DFT results

As measured, Si (Fd-3m) has a defect level above the valence band of 0.18 eV (single crystal, for Nb, double donor, interstitial, DLTS). Interstitial Nb in diamond cubic Si [Fd-3m] (net spin 3 μB at charge +2 and 2 μB at charge +1) was studied in r2SCAN (remark: this method missed its lab check), where its transition level above valence band (+2/+1) equals 0.00 eV and its transition level below conduction band (+2/+1) equals 0.77 eV.